First-principles data

When (cyclopentadienyl)tris(dimethylamido)hafnium adsorbed on hydroxylated monoclinic HfO2(-111), with 2.3 terminal OH and 2.3 bridging OH per nm² (1.31 nm² cell, gas at 10 Pa) is calculated with transition-state theory on optB88-vdW//r2SCAN+rVV10 (remark: not checked against measurements), the log10 of the fractional coverage of physisorbed or chemisorbed intact molecules in equilibrium with the gas at 250 °C, not counting reactions is -6.1.